Calculated properties

formula	theory	remark	segregation energy from its most stable site in bulk Ru (negative if bound) [eV]
Mo diffusion along the symmetric tilt grain boundary of hcp Ru with boundary plane (20-21) and tilt axis [1-210]	PBEsol	the same calculation in r2SCAN missed its lab check	-0.22